r2SCAN meta-GGA predicts that Cu4Bi4Hf2O8Se3S (Amm2) has an average electron effective mass of 0.23 m₀. DFT (PBEsol) gives a neutral missing Na atom (v_Na) in NaSr3TaO6 (R-3c) (44-atom supercell) a net μ_spin per cell of 1 μB and a maximum site-projected spin moment of 0.120 μB.